Simulation summary

Calculations on electrons as charge carriers in CsCl-type RhAl with HSE06 with spin–orbit coupling yield a Seebeck coefficient at room temperature and a carrier concentration of 1e+18 cm⁻³ of -3 μV K⁻¹, a Seebeck coefficient at room temperature and a carrier concentration of 1e+19 cm⁻³ of -3 μV K⁻¹, a Seebeck coefficient at room temperature and a carrier concentration of 1e+20 cm⁻³ of -3 μV K⁻¹ and a Seebeck coefficient at room temperature and a carrier concentration of 1e+21 cm⁻³ of -3 μV K⁻¹.
With HSE06 with spin–orbit coupling, we obtain for p-type transport in Bi2Se2S (R3m, no. 160) a Seebeck coefficient at room temperature and a carrier concentration of 1e+18 cm⁻³ of 412 μV K⁻¹, a Seebeck coefficient at room temperature and a carrier concentration of 1e+19 cm⁻³ of 242 μV K⁻¹, a Seebeck coefficient at room temperature and a carrier concentration of 1e+20 cm⁻³ of 156 μV K⁻¹ and a Seebeck coefficient at room temperature and a carrier concentration of 1e+21 cm⁻³ of 56 μV K⁻¹.
Calculations on holes in Y3O3S (R-3) with HSE06 with spin–orbit coupling yield a Seebeck coefficient at room temperature and a carrier concentration of 1e+18 cm⁻³ of 763 μV K⁻¹, a Seebeck coefficient at room temperature and a carrier concentration of 1e+19 cm⁻³ of 564 μV K⁻¹, a Seebeck coefficient at room temperature and a carrier concentration of 1e+20 cm⁻³ of 366 μV K⁻¹ and a Seebeck coefficient at room temperature and a carrier concentration of 1e+21 cm⁻³ of 167 μV K⁻¹.
Calculations on electrons in CuCd2InS4 (I-42m) with r²SCAN with spin–orbit coupling (remark: The undoped crystal's own electrons and holes change the coefficient by 10 μV/K or more up to 10¹⁸ per cm³ at 900 K, and the second set's often at heavier doping and lower temperature too. Those values hang on the gap, and on giving electrons and holes the same relaxation time. r2SCAN usually makes a gap too narrow. HSE06 gives these bands a gap of 1.47 eV) yield a Seebeck coefficient at room temperature and a carrier concentration of 1e+18 cm⁻³ of -224 μV K⁻¹, a Seebeck coefficient at room temperature and a carrier concentration of 1e+19 cm⁻³ of -80 μV K⁻¹ and a Seebeck coefficient at room temperature and a carrier concentration of 1e+20 cm⁻³ of -25 μV K⁻¹.
With r²SCAN with spin–orbit coupling, we obtain for p-type transport in rocksalt CdS (Fm-3m, no. 225) (remark: The undoped crystal's own electrons and holes change the coefficient by 10 μV/K or more up to 10¹⁸ per cm³ at 600 K and up to 10¹⁹ at 900 K, and the second set's often at heavier doping and lower temperature too. Those values, of which some even have their sign reversed, hang on the gap, and on giving electrons and holes the same relaxation time. r2SCAN usually makes a gap too narrow. HSE06 gives these bands a gap of 1.23 eV) a Seebeck coefficient at room temperature and a carrier concentration of 1e+18 cm⁻³ of 749 μV K⁻¹, a Seebeck coefficient at room temperature and a carrier concentration of 1e+19 cm⁻³ of 551 μV K⁻¹, a Seebeck coefficient at room temperature and a carrier concentration of 1e+20 cm⁻³ of 352 μV K⁻¹ and a Seebeck coefficient at room temperature and a carrier concentration of 1e+21 cm⁻³ of 155 μV K⁻¹.
Calculations on p-type transport in Al2Te5 (I4/m, no. 87) with r²SCAN with spin–orbit coupling (remark: The undoped crystal's own electrons and holes change the coefficient by 10 μV/K or more up to 10¹⁸ per cm³ at 900 K, and the second set's often at heavier doping and lower temperature too. Those values hang on the gap, and on giving electrons and holes the same relaxation time. r2SCAN usually makes a gap too narrow. HSE06 gives these bands a gap of 1.58 eV) yield a Seebeck coefficient at room temperature and a carrier concentration of 1e+18 cm⁻³ of 646 μV K⁻¹, a Seebeck coefficient at room temperature and a carrier concentration of 1e+19 cm⁻³ of 448 μV K⁻¹, a Seebeck coefficient at room temperature and a carrier concentration of 1e+20 cm⁻³ of 255 μV K⁻¹ and a Seebeck coefficient at room temperature and a carrier concentration of 1e+21 cm⁻³ of 83 μV K⁻¹.
Calculations on holes in Hf2N2Se (P63/mmc) with r²SCAN with spin–orbit coupling (remark: The undoped crystal's own electrons and holes change the coefficient by 10 μV/K or more up to 10¹⁸ per cm³ at 900 K, and the second set's often at heavier doping and lower temperature too. Those values hang on the gap, and on giving electrons and holes the same relaxation time. r2SCAN usually makes a gap too narrow. HSE06 gives these bands a gap of 1.42 eV) yield a Seebeck coefficient at room temperature and a carrier concentration of 1e+18 cm⁻³ of 412 μV K⁻¹, a Seebeck coefficient at room temperature and a carrier concentration of 1e+19 cm⁻³ of 227 μV K⁻¹, a Seebeck coefficient at room temperature and a carrier concentration of 1e+20 cm⁻³ of 101 μV K⁻¹ and a Seebeck coefficient at room temperature and a carrier concentration of 1e+21 cm⁻³ of 36 μV K⁻¹.
With r²SCAN with spin–orbit coupling, we obtain for p-type transport in AgZn2GaSe4 (Pm, no. 6) (remark: The undoped crystal's own electrons and holes change the coefficient by 10 μV/K or more up to 10¹⁹ per cm³ at 300 K, up to 10²⁰ at 600 K and up to 10²⁰ at 900 K, and the second set's often at heavier doping and lower temperature too. Those values, of which some even have their sign reversed, hang on the gap, and on giving electrons and holes the same relaxation time. r2SCAN usually makes a gap too narrow. HSE06 gives these bands a gap of 0.53 eV) a Seebeck coefficient at room temperature and a carrier concentration of 1e+18 cm⁻³ of -18 μV K⁻¹, a Seebeck coefficient at room temperature and a carrier concentration of 1e+19 cm⁻³ of 182 μV K⁻¹, a Seebeck coefficient at room temperature and a carrier concentration of 1e+20 cm⁻³ of 110 μV K⁻¹ and a Seebeck coefficient at room temperature and a carrier concentration of 1e+21 cm⁻³ of 32 μV K⁻¹.
Calculations on electrons as charge carriers in AgIn2AsTe2 (I-4m2, no. 119) with r²SCAN with spin–orbit coupling (remark: The undoped crystal's own electrons and holes change the coefficient by 10 μV/K or more up to 10¹⁸ per cm³ at 600 K and up to 10¹⁹ at 900 K, and the second set's often at heavier doping and lower temperature too. Those values hang on the gap, and on giving electrons and holes the same relaxation time. r2SCAN usually makes a gap too narrow. HSE06 gives these bands a gap of 0.34 eV) yield a Seebeck coefficient at room temperature and a carrier concentration of 1e+18 cm⁻³ of -91 μV K⁻¹ and a Seebeck coefficient at room temperature and a carrier concentration of 1e+19 cm⁻³ of -43 μV K⁻¹.
With r²SCAN with spin–orbit coupling, we obtain for holes in ScGa7N8 (Cm) a Seebeck coefficient at room temperature and a carrier concentration of 1e+18 cm⁻³ of 650 μV K⁻¹, a Seebeck coefficient at room temperature and a carrier concentration of 1e+19 cm⁻³ of 453 μV K⁻¹, a Seebeck coefficient at room temperature and a carrier concentration of 1e+20 cm⁻³ of 264 μV K⁻¹ and a Seebeck coefficient at room temperature and a carrier concentration of 1e+21 cm⁻³ of 113 μV K⁻¹.
With r²SCAN with spin–orbit coupling, we obtain for p-type transport in Zn2GeSiN4 (I-4, no. 82) a Seebeck coefficient at room temperature and a carrier concentration of 1e+18 cm⁻³ of 742 μV K⁻¹, a Seebeck coefficient at room temperature and a carrier concentration of 1e+19 cm⁻³ of 544 μV K⁻¹, a Seebeck coefficient at room temperature and a carrier concentration of 1e+20 cm⁻³ of 351 μV K⁻¹ and a Seebeck coefficient at room temperature and a carrier concentration of 1e+21 cm⁻³ of 179 μV K⁻¹.
With HSE06 with spin–orbit coupling, we obtain for electrons as charge carriers in AgBiO3 (R-3, no. 148) a Seebeck coefficient at room temperature and a carrier concentration of 1e+18 cm⁻³ of -42 μV K⁻¹, a Seebeck coefficient at room temperature and a carrier concentration of 1e+19 cm⁻³ of -49 μV K⁻¹ and a Seebeck coefficient at room temperature and a carrier concentration of 1e+20 cm⁻³ of -27 μV K⁻¹.
With HSE06 with spin–orbit coupling, we obtain for electrons as charge carriers in Sn2OF5 (C2/m, no. 12) a Seebeck coefficient at room temperature and a carrier concentration of 1e+18 cm⁻³ of -402 μV K⁻¹, a Seebeck coefficient at room temperature and a carrier concentration of 1e+19 cm⁻³ of -211 μV K⁻¹ and a Seebeck coefficient at room temperature and a carrier concentration of 1e+20 cm⁻³ of -68 μV K⁻¹.
With HSE06 with spin–orbit coupling, we obtain for holes in MgAl2Te4 (I-4) a Seebeck coefficient at room temperature and a carrier concentration of 1e+18 cm⁻³ of 540 μV K⁻¹, a Seebeck coefficient at room temperature and a carrier concentration of 1e+19 cm⁻³ of 343 μV K⁻¹, a Seebeck coefficient at room temperature and a carrier concentration of 1e+20 cm⁻³ of 161 μV K⁻¹ and a Seebeck coefficient at room temperature and a carrier concentration of 1e+21 cm⁻³ of 50 μV K⁻¹.
Calculations on p-type transport in alpha-NaAsF6 with r²SCAN with spin–orbit coupling (remark: The holes are so heavy that they may hop rather than move in bands, which the calculation assumes) yield a Seebeck coefficient at room temperature and a carrier concentration of 1e+18 cm⁻³ of 934 μV K⁻¹, a Seebeck coefficient at room temperature and a carrier concentration of 1e+19 cm⁻³ of 736 μV K⁻¹, a Seebeck coefficient at room temperature and a carrier concentration of 1e+20 cm⁻³ of 537 μV K⁻¹ and a Seebeck coefficient at room temperature and a carrier concentration of 1e+21 cm⁻³ of 340 μV K⁻¹.
Calculations on p-type transport in Ba8Bi4O17 (P1, no. 1) with r²SCAN with spin–orbit coupling (remark: The undoped crystal's own electrons and holes change the coefficient by 10 μV/K or more up to 10¹⁸ per cm³ at 900 K, and the second set's often at heavier doping and lower temperature too. Those values hang on the gap, and on giving electrons and holes the same relaxation time. r2SCAN usually makes a gap too narrow. HSE06 gives these bands a gap of 1.60 eV) yield a Seebeck coefficient at room temperature and a carrier concentration of 1e+18 cm⁻³ of 495 μV K⁻¹, a Seebeck coefficient at room temperature and a carrier concentration of 1e+19 cm⁻³ of 297 μV K⁻¹, a Seebeck coefficient at room temperature and a carrier concentration of 1e+20 cm⁻³ of 104 μV K⁻¹ and a Seebeck coefficient at room temperature and a carrier concentration of 1e+21 cm⁻³ of 5 μV K⁻¹.
Calculations on electrons as charge carriers in HfSn(PO4)2 (C2/m, no. 12) with HSE06 with spin–orbit coupling yield a Seebeck coefficient at room temperature and a carrier concentration of 1e+18 cm⁻³ of -727 μV K⁻¹, a Seebeck coefficient at room temperature and a carrier concentration of 1e+19 cm⁻³ of -528 μV K⁻¹, a Seebeck coefficient at room temperature and a carrier concentration of 1e+20 cm⁻³ of -330 μV K⁻¹ and a Seebeck coefficient at room temperature and a carrier concentration of 1e+21 cm⁻³ of -135 μV K⁻¹.
Calculations on electrons as charge carriers in BaTaSbO6 (P-31c, no. 163) with r²SCAN with spin–orbit coupling yield a Seebeck coefficient at room temperature and a carrier concentration of 1e+18 cm⁻³ of -563 μV K⁻¹, a Seebeck coefficient at room temperature and a carrier concentration of 1e+19 cm⁻³ of -365 μV K⁻¹, a Seebeck coefficient at room temperature and a carrier concentration of 1e+20 cm⁻³ of -172 μV K⁻¹ and a Seebeck coefficient at room temperature and a carrier concentration of 1e+21 cm⁻³ of -28 μV K⁻¹.
Calculations on electrons as charge carriers in PbSnTe2 (R-3m, no. 166) with HSE06 with spin–orbit coupling yield a Seebeck coefficient at room temperature and a carrier concentration of 1e+18 cm⁻³ of -184 μV K⁻¹, a Seebeck coefficient at room temperature and a carrier concentration of 1e+19 cm⁻³ of -92 μV K⁻¹ and a Seebeck coefficient at room temperature and a carrier concentration of 1e+20 cm⁻³ of -52 μV K⁻¹.
With r²SCAN with spin–orbit coupling, we obtain for electrons as charge carriers in Sr3TeS2 (P-3m1, no. 164) a Seebeck coefficient at room temperature and a carrier concentration of 1e+18 cm⁻³ of -494 μV K⁻¹, a Seebeck coefficient at room temperature and a carrier concentration of 1e+19 cm⁻³ of -298 μV K⁻¹, a Seebeck coefficient at room temperature and a carrier concentration of 1e+20 cm⁻³ of -123 μV K⁻¹ and a Seebeck coefficient at room temperature and a carrier concentration of 1e+21 cm⁻³ of -31 μV K⁻¹.
With HSE06 with spin–orbit coupling, we obtain for electrons as charge carriers in SbAsSe3 (P2_1/m, no. 11) a Seebeck coefficient at room temperature and a carrier concentration of 1e+18 cm⁻³ of -349 μV K⁻¹, a Seebeck coefficient at room temperature and a carrier concentration of 1e+19 cm⁻³ of -167 μV K⁻¹, a Seebeck coefficient at room temperature and a carrier concentration of 1e+20 cm⁻³ of -93 μV K⁻¹ and a Seebeck coefficient at room temperature and a carrier concentration of 1e+21 cm⁻³ of -54 μV K⁻¹.
With r²SCAN with spin–orbit coupling, we obtain for p-type transport in low-temperature monoclinic BaBiO3 (P2_1/c, no. 14) (remark: The undoped crystal's own electrons and holes change the coefficient by 10 μV/K or more up to 10¹⁸ per cm³ at 300 K, up to 10²⁰ at 600 K and up to 10²⁰ at 900 K, and the second set's often at heavier doping and lower temperature too. Those values, of which some even have their sign reversed, hang on the gap, and on giving electrons and holes the same relaxation time. r2SCAN usually makes a gap too narrow. HSE06 gives these bands a gap of 0.60 eV) a Seebeck coefficient at room temperature and a carrier concentration of 1e+18 cm⁻³ of 432 μV K⁻¹, a Seebeck coefficient at room temperature and a carrier concentration of 1e+19 cm⁻³ of 439 μV K⁻¹, a Seebeck coefficient at room temperature and a carrier concentration of 1e+20 cm⁻³ of 244 μV K⁻¹ and a Seebeck coefficient at room temperature and a carrier concentration of 1e+21 cm⁻³ of 67 μV K⁻¹.
Calculations on electrons as charge carriers in Ba4HfO6 (R-3c, no. 167) with r²SCAN with spin–orbit coupling yield a Seebeck coefficient at room temperature and a carrier concentration of 1e+18 cm⁻³ of -647 μV K⁻¹, a Seebeck coefficient at room temperature and a carrier concentration of 1e+19 cm⁻³ of -450 μV K⁻¹, a Seebeck coefficient at room temperature and a carrier concentration of 1e+20 cm⁻³ of -256 μV K⁻¹ and a Seebeck coefficient at room temperature and a carrier concentration of 1e+21 cm⁻³ of -90 μV K⁻¹.
With HSE06 with spin–orbit coupling, we obtain for p-type transport in elpasolite Na2LiAlH6 a Seebeck coefficient at room temperature and a carrier concentration of 1e+18 cm⁻³ of 553 μV K⁻¹, a Seebeck coefficient at room temperature and a carrier concentration of 1e+19 cm⁻³ of 356 μV K⁻¹, a Seebeck coefficient at room temperature and a carrier concentration of 1e+20 cm⁻³ of 171 μV K⁻¹ and a Seebeck coefficient at room temperature and a carrier concentration of 1e+21 cm⁻³ of 50 μV K⁻¹.
With HSE06 with spin–orbit coupling, we obtain for p-type transport in Mg2ZnTeO6 (R3, no. 146) a Seebeck coefficient at room temperature and a carrier concentration of 1e+18 cm⁻³ of 759 μV K⁻¹, a Seebeck coefficient at room temperature and a carrier concentration of 1e+19 cm⁻³ of 561 μV K⁻¹, a Seebeck coefficient at room temperature and a carrier concentration of 1e+20 cm⁻³ of 366 μV K⁻¹ and a Seebeck coefficient at room temperature and a carrier concentration of 1e+21 cm⁻³ of 189 μV K⁻¹.
Calculations on electrons as charge carriers in Cu4In3AlSe8 (P1, no. 1) with r²SCAN with spin–orbit coupling (remark: The undoped crystal's own electrons and holes change the coefficient by 10 μV/K or more up to 10¹⁸ per cm³ at 600 K and up to 10¹⁹ at 900 K, and the second set's often at heavier doping and lower temperature too. Those values hang on the gap, and on giving electrons and holes the same relaxation time. r2SCAN usually makes a gap too narrow. HSE06 gives these bands a gap of 1.01 eV) yield a Seebeck coefficient at room temperature and a carrier concentration of 1e+18 cm⁻³ of -160 μV K⁻¹ and a Seebeck coefficient at room temperature and a carrier concentration of 1e+19 cm⁻³ of -56 μV K⁻¹.
Calculations on holes in Zr3TiO8 (I-42m) with r²SCAN with spin–orbit coupling yield a Seebeck coefficient at room temperature and a carrier concentration of 1e+18 cm⁻³ of 703 μV K⁻¹, a Seebeck coefficient at room temperature and a carrier concentration of 1e+19 cm⁻³ of 506 μV K⁻¹, a Seebeck coefficient at room temperature and a carrier concentration of 1e+20 cm⁻³ of 315 μV K⁻¹ and a Seebeck coefficient at room temperature and a carrier concentration of 1e+21 cm⁻³ of 158 μV K⁻¹.
With r²SCAN with spin–orbit coupling, we obtain for p-type transport in Mg2B24C (P-4n2, no. 118) a Seebeck coefficient at room temperature and a carrier concentration of 1e+18 cm⁻³ of 606 μV K⁻¹, a Seebeck coefficient at room temperature and a carrier concentration of 1e+19 cm⁻³ of 410 μV K⁻¹, a Seebeck coefficient at room temperature and a carrier concentration of 1e+20 cm⁻³ of 227 μV K⁻¹ and a Seebeck coefficient at room temperature and a carrier concentration of 1e+21 cm⁻³ of 72 μV K⁻¹.
Calculations on p-type transport in ordered In1.5Ga0.5F3 (Fmmm, no. 69) with r²SCAN with spin–orbit coupling (remark: The undoped crystal's own electrons and holes change the coefficient by 10 μV/K or more up to 10¹⁸ per cm³ at 900 K, and the second set's often at heavier doping and lower temperature too. Those values hang on the gap, and on giving electrons and holes the same relaxation time. r2SCAN usually makes a gap too narrow. HSE06 gives these bands a gap of 1.83 eV) yield a Seebeck coefficient at room temperature and a carrier concentration of 1e+18 cm⁻³ of 570 μV K⁻¹, a Seebeck coefficient at room temperature and a carrier concentration of 1e+19 cm⁻³ of 372 μV K⁻¹, a Seebeck coefficient at room temperature and a carrier concentration of 1e+20 cm⁻³ of 176 μV K⁻¹ and a Seebeck coefficient at room temperature and a carrier concentration of 1e+21 cm⁻³ of 49 μV K⁻¹.
With HSE06 with spin–orbit coupling, we obtain for electrons as charge carriers in YAuSn (P6_3mc, no. 186) a Seebeck coefficient at room temperature and a carrier concentration of 1e+18 cm⁻³ of -15 μV K⁻¹, a Seebeck coefficient at room temperature and a carrier concentration of 1e+19 cm⁻³ of -15 μV K⁻¹, a Seebeck coefficient at room temperature and a carrier concentration of 1e+20 cm⁻³ of -18 μV K⁻¹ and a Seebeck coefficient at room temperature and a carrier concentration of 1e+21 cm⁻³ of -24 μV K⁻¹.
Calculations on holes in BaRu2Ge2 (Fddd) with HSE06 with spin–orbit coupling yield a Seebeck coefficient at room temperature and a carrier concentration of 1e+18 cm⁻³ of 44 μV K⁻¹, a Seebeck coefficient at room temperature and a carrier concentration of 1e+19 cm⁻³ of 45 μV K⁻¹, a Seebeck coefficient at room temperature and a carrier concentration of 1e+20 cm⁻³ of 51 μV K⁻¹ and a Seebeck coefficient at room temperature and a carrier concentration of 1e+21 cm⁻³ of 43 μV K⁻¹.
With r²SCAN with spin–orbit coupling, we obtain for p-type transport in Sr2Mg(BO3)2 (R-3m, no. 166) a Seebeck coefficient at room temperature and a carrier concentration of 1e+18 cm⁻³ of 552 μV K⁻¹, a Seebeck coefficient at room temperature and a carrier concentration of 1e+19 cm⁻³ of 355 μV K⁻¹, a Seebeck coefficient at room temperature and a carrier concentration of 1e+20 cm⁻³ of 171 μV K⁻¹ and a Seebeck coefficient at room temperature and a carrier concentration of 1e+21 cm⁻³ of 50 μV K⁻¹.